Calculated properties

formula, symmetry, system, experiment, functional, remark, result
full-Heusler Pd₂ScSn, -, r2SCAN-optimized geometry, -, r2SCAN meta-GGA, -, ρ₀λ figure of merit in the constant-mean-free-path approximation 13.9 ×10⁻¹⁶ Ω m²
amorphous-phase InGaZnO₄, -, "In atom (neighbours O at 2.05, 2.11, 2.15, 2.17 and 2.20 Å; nearest metal Zn at 3.01 Å; 2.26 Å from the defect) at an O vacancy (charge +2; the missing O was bonded to 2 In, 1 Ga and 1 Zn; nearest metals In at 2.3 Å, In at 2.3 Å, Zn at 2.5 Å, Ga at 2.9 Å and Ga at 3.2 Å)", -, r2SCAN ΔSCF, "not checked against measurements; a learned potential made the glass; without the cell's charged background, about 0.2 eV higher per unit of positive charge", In 3d core-level binding energy shift relative to the In average in the defect-free film 0.46 eV
interstitial In in a-SiCN:H with 39 at.% H, -, averaged over the lowest-energy site in each cell, -, r2SCAN+rVV10 on r2SCAN geometries, not checked against measurements; the glass is a bond-switching model, (0/+1) thermodynamic transition level above the valence band edge 2.25 eV
one potassium atom on free-standing monolayer 1H-MoS₂ with a vacancy of one molybdenum and all its six sulfur neighbours, -, -, -, rev-vdW-DF2 on r2SCAN+rVV10 geometries, the same calculation in r2SCAN+rVV10 missed its lab check; the empty opening is metastable, E_sheet + E_free atom − E_sheet+atom at the most stable site 3.28 eV; ETS − E_free atom for penetration through the sheet -1.91 eV; energy at the most stable site relative to an adatom on the pristine sheet -1.67 eV; energy at the through-sheet saddle point with respect to an adatom on the defect-free sheet -0.29 eV
gas-phase reaction Hf(NMe2)3(NEtMe) → Hf(NMe2)3 + NEtMe, -, -, -, a collision-limit estimate on ωB97M(2)//PBE0-D3(BJ), not checked against measurements, log10 of an upper bound on the high-pressure rate constant in s⁻¹ at 200 °C -24.2; log10 of an upper bound on the high-pressure rate constant in s⁻¹ at 300 °C -16.5; log10 of an upper bound on the high-pressure rate constant in s⁻¹ at 400 °C -11.1
"polar orthorhombic Pca21 phase of ZrO₂ in which yttrium replaces 6.25% of the cations, filling consecutive cation planes normal to c one at a time, and 1.56% of the oxygen atoms are removed for charge balance", -, "tetragonal-phase-mediated homogeneous ferroelectric switching, Zr₃₀Y₂O₆₃ supercell, zero external stress", -, r2SCAN+rVV10, -, VTS per cation 34.23 Å³; calculated bandgap energy (at the transition state) 4.27 eV
beta-Ga₂O₃, -, "aluminum interstitial defect (Alᵢ), in the energetically most favorable arrangement on its migration route", -, r2SCAN meta-GGA, a rival form or path lies close; not checked against measurements, "algebraically smallest eigenvalue of Pij, the elastic dipole tensor, in the +3 charge state with EF at the valence-band edge (positive if the crystal expands) 6.3 eV; intermediate principal double-force moment of the defect (elastic dipole, positive = expansive), charge +3, Fermi level at the top of the valence band 14.2 eV; largest principal elastic dipole component, q = +3, Fermi level referenced to and set at the VBM (positive sign for lattice dilation) 20.3 eV"
Si(100)-2×1 saturated with one NH₂ and one H per dimer (NH₂ groups aligned on one side of the row), -, "band of the antisymmetric Mo-O stretch of O bonded to Mo (one mode per cell) at the reacting site after the step N-H* + MoO2Cl2 → N-MoO2Cl* + HCl, simulation cell of 1.2 nm²", -, rev-vdW-DF2, not checked against measurements; the product may have lower forms, IIR per cell (E ⊥ surface) 31 km/mol
isolated neutral Cu–Nb atom pair, -, "collision: head-on, energy: CM frame, electronic state: lowest found", -, scalar-relativistic r2SCAN, not checked against measurements, internuclear separation at closest approach for E = 1 eV 1.816 Å; internuclear separation at closest approach for E = 3 eV 1.702 Å; internuclear separation at closest approach for E = 10 eV 1.500 Å; internuclear separation at closest approach for E = 30 eV 1.281 Å; internuclear separation at closest approach for E = 100 eV 1.030 Å; internuclear separation at closest approach for E = 300 eV 0.809 Å
As_Si at the (113) twin boundary in C54 TiSi₂, -, "solute coverage of one atom per 0.72 nm², a < b < c setting", -, RPBE, not checked against measurements; the fracture surfaces are metastable, "effect of solute on work of separation, per solute atom, Rice-Wang (positive = cohesion-enhancing, negative = embrittling), without solute rearrangement to other surface sites -0.88 eV"
amorphous SiO₂ with a free OH density of 1.4 nm⁻², -, "etch step (*O)3Si(OH) + HCl(g) → (*O)3SiCl + H2O(g) (HCl replacing OH), Si site with initial Si-O bond lengths of 1.62, 1.64, 1.64 and 1.66 Å, cleavage of the 1.62 Å bond, 1.45 nm² surface cell", -, HSE06-D3(BJ)//r2SCAN+rVV10 with a ωB97M-V cluster correction, "not checked against measurements; one patch of a glass that a learned potential made; one site of one small amorphous model; other bonds change too; the surface is metastable, as it has a lower form", "ΔE (separated reactants → separated products) 0.12 eV; reaction energy ΔEr (free reactants to adsorbed products, desorption excluded) -0.22 eV; desorption energy E_des of the volatile product 0.33 eV"
OH-terminated amorphous Al₂O₃ (7.2 OH nm⁻²), -, "reaction O-H* + Ru(tmm)(CO)3 → O-Ru(CO)3(tmm·H)* (Ru(tmm)(CO)3 = tricarbonyl(trimethylenemethane)ruthenium) at a full inhibitor layer of acetylacetone (enol) (bound by Hacac + OH* → C5H7O2* + H2O; 3.6 per nm²), supercell area of 1.11 nm²", -, HSE06-D3(BJ)//r2SCAN+rVV10, "not checked against measurements; a surface atom is drawn up, over an unknown barrier; one patch of a glass that a learned potential made; the slab has a lower form", energy of the adsorbed products relative to the separated reactants 1.90 eV
amorphous In-Ga-Zn-O (In:Ga:Zn = 1:1:4), -, "O atom (bonded to 4 Zn; 2.82 Å from the defect) at an O vacancy holding one H (charge -1; as H on metal; the missing O was bonded to 1 Ga and 3 Zn; nearest metals Ga at 1.7 Å, Zn at 2.0 Å, Zn at 2.5 Å, Zn at 2.6 Å and Zn at 3.3 Å)", -, LAK on r2SCAN geometries, "such values missed their lab check; a learned potential made the glass; it may ionize in a larger cell; metals trap two of the electrons, and in HSE06 such forms are almost never as stable as charge +1; includes a lasting rearrangement of the glass; the sign means little, as η is near 1", ¹⁷O QCC (C_Q) -2.51 MHz
AlH2F adsorbed on Ru(0001), -, -, -, optB88-vdW//rev-vdW-DF2, the same calculation in rev-vdW-DF2 missed its lab check on binding energies, "harmonic-oscillator adsorption free energy at 10 Pa, 200 °C -2.11 eV; harmonic-oscillator adsorption free energy at 10 Pa, 300 °C -1.86 eV; harmonic-oscillator adsorption free energy at 10 Pa, 400 °C -1.61 eV"
(31-42) TB in h.c.p. Ti, -, -, -, r2SCAN meta-GGA, not checked against measurements, bulk W_sep on the GB planes 4.09 J/m2
tin cluster (n = 6) on a monolayer MoS₂ support, -, without surface reaction, -, r2SCAN+rVV10, this method missed its lab check, energy of the heaped or upright form less the flat-lying form -1.23 eV
"hydroxylated monoclinic HfO2(-111), with 2.3 terminal OH and 2.3 bridging OH per nm²", -, "band of the antisymmetric C-H stretch of CH3 bonded to Si (6 modes per cell) at the reacting site after the step O-H* + SiMe3(NMe2) → O-SiMe3* + HNMe2, 1.3 nm² cell", -, r2SCAN+rVV10, such values missed their lab check in r2SCAN+rVV10; the product may have lower forms, intensity-weighted mean harmonic frequency 3087 cm⁻¹; 0→1 transition wavenumber (Morse oscillator estimate) 2961 cm⁻¹; ω_harm (D in place of H) 2283 cm⁻¹
otherwise H-covered AlN(0001), -, "reaction SiH4(g) + NH2* → NH(SiH3)* + H2(g) (exchange with a surface group; the molecule's Si atom gives one of its own H atoms to the leaving group, and takes the surface's) at a surface Al atom, H on three top atoms in four, a neighbouring Al bears H, 1.00 nm² cell", -, r2SCAN+rVV10, the surface rearranged as it relaxed, zero-point energy correction to the reaction energy from the separated reactants to the separated products -0.17 eV
(001)-oriented polar orthorhombic Hf₀.₅Zr₀.₅O₂ (space group Pca2_1) between short-circuited (110)-oriented tungsten electrodes, -, "8 cation planes thick, ordered alloy, bcc W strained to fit the film, abrupt single-domain model, polarization counted from cubic fluorite, with 1/2 O added and 1/2 H added for each outermost cation at its top interface, polarized away from the top interface", -, r2SCAN+rVV10, not checked against measurements, "E⊥ in the film (normal to the film plane, negative if opposing P) 1.2 MV/cm"
interstitially incorporated C close to where the SiO₂ film meets the 4H-SiC(1-100) substrate, -, "0.1 Å into the amorphous SiO2 from interface 1, bonded to 1 C + 1 O + 1 Si at charge +2, bonded to 1 C + 3 Si at charge -2", -, HSE06 hybrid DFT, one site in one model; shallow levels aren't counted; includes a wider rearrangement of the stack, trap charge state in equilibrium with EF at Ev of 4H-SiC 2 e; thermodynamically stable charge state with the Fermi level at the 4H-SiC CBM -1 e
the gas-phase dissociative electron attachment e⁻ + AsS → As + S⁻, -, -, -, CCSD(T)//ωB97X-D3(BJ), not checked against measurements, thermochemical threshold Eth(0 K) 1.80 eV
gas-phase dissociative ionization e⁻ + In(MeCp) → In⁺ + MeCp + 2 e⁻, -, -, -, CCSD(T)//ωB97X-D3(BJ), not checked against measurements, thermochemical threshold Eth(0 K) 8.90 eV
B19 AuCd, Pmma, -, -, LAK, not checked against measurements, "Sharvin conductance per unit area through the (111) plane 0.795 ×10¹⁵ S/m²; ⟨G/A⟩ in the ballistic limit, averaged over all plane normals 0.807 ×10¹⁵ S/m²"
arsenic dangling bond (backed by two gallium atoms and one indium atom) with added hydrogen near the interface of In₀.₅Ga₀.₅As(110) with Al₂O₃, -, "1.0 Å into the In₀.₅Ga₀.₅As from interface 2, lower (110) face of In₀.₅Ga₀.₅As against Al₂O₃", -, TASK, one site in one model; shallow levels aren't counted; a lower structure may be missing, stable charge state q for EF anywhere in the In₀.₅Ga₀.₅As band gap 0.00 e
zinc-blende GaAs, F-43m, C on As's site, "GaAs (F-43m): defect level above the valence band = 0.027 eV (for C, acceptor); GaAs (cubic, F-43m): defect level above the valence band = 26 meV (for C, 298 K, acceptor)", HSE06 + a hydrogenic model with r2SCAN's band mass, "spin-orbit coupling matters here, and is left out; not checked against measurements", (−1/0) thermodynamic transition level above the valence band edge 0.03 eV; (−1/0) thermodynamic transition level below the conduction band edge 1.33 eV
Ti(HCl)(NH2)CpCl2 adsorbed on N/Ti-terminated TiN(100), -, -, -, optB88-vdW//rev-vdW-DF2, "the same calculation in rev-vdW-DF2 missed its lab check; some starts fell apart, so it may be short-lived", "formation energy with Ti(s), CH₄(g), HCl(g), NH₃(g) and H₂(g) as reference species -1.03 eV"
decomposition of surface-bound cyclo[CH(SiCl₂)CHCHCHCH] to surface cyclopentadienyl and surface SiCl₂ on CoSi(100) terminated by both Co and Si, -, -, -, optB88-vdW//rev-vdW-DF2, the same calculation in rev-vdW-DF2 missed its lab check, activation energy from the adsorbed reactant 0.61 eV
Mg single atom on a free-standing 1H-TaS₂ monolayer with a single O-for-S substitution in the top S layer, -, "adsorbed from above, 48-atom sheet supercell", -, rev-vdW-DF2, -, work function on the adatom side of the sheet 5.23 eV
gaseous PbH3, -, -, -, ωB97M-V//PBE0-D3(BJ), -, ground-state spin multiplicity 2
SiO on Si-terminated CoSi₂(111), -, -, -, rev-vdW-DF2, this method missed its lab check, "adsorption energy E_ads (negative = bound) -2.43 eV; formation energy relative to H₂O(g), SiH₄(g) and H₂(g) -1.12 eV"
4-layer stack of H-MoTe2 in AbA BaB AbA BaB stacking, -, "site order: bottom to top, uppercase = anion", -, DFT-LDA, not checked against measurements, vdW gap d_vdW between layers 1 and 2 from the bottom (atomic plane to atomic plane) 3.285 Å; vdW gap d_vdW between layers 2 and 3 from the bottom (atomic plane to atomic plane) 3.297 Å; vdW gap d_vdW between layers 3 and 4 from the bottom (atomic plane to atomic plane) 3.285 Å
bare MgO(100), -, "O atom (bonded to C; O-C 1.15 Å) of intact adsorbed W(CO)6, coverage 0.71 per nm²", -, r2SCAN+rVV10, -, vertical position with respect to the top non-H surface atom prior to adsorption 6.1 Å